## CaIrO3-type Ga₂O₃
WC results
remark: doubtful: it includes the strain energy of another functional's geometry
ΔE (vs. R-3c phase): 230.9 meV/atom

## orthorhombic YScO₃ (Imma, orthorhombic)
DFT (r2SCAN) results
ΔE (vs. R-3c phase): -28.66 meV/atom

## ferroelectric LiNbO3 (R3c)
SevenNet-0 (machine-learned potential) results
ΔE (vs. R-3c phase): -31.74 meV/atom

## LaAlO3 (Imma)
PBE+D3 results
ΔE (vs. R-3c phase): 0.03 meV/atom

## rhombohedral LuAlO₃ (R3c, rhombohedral)
MACE-MPA-0 (machine-learned potential) results
ΔE (vs. R-3c phase): -1.91 meV/atom

## orthorhombic LaGaO₃ (Imma, orthorhombic)
SevenNet-l3i5 (machine-learned potential) results
ΔE (vs. R-3c phase): -0.39 meV/atom

## rhombohedral LaGaSe₃ (R3c, rhombohedral)
PET-OMAD-S (machine-learned potential) results
remark: doubtful: it relaxed to a cell whose proportions differ from the given one's by over 8%
ΔE (vs. R-3c phase): -32.63 meV/atom

## ScAlO3 (C2/c)
DFT (PBEsol) results
remark: doubtful: it includes the strain energy of another functional's geometry
ΔE (vs. R-3c phase): -0.10 meV/atom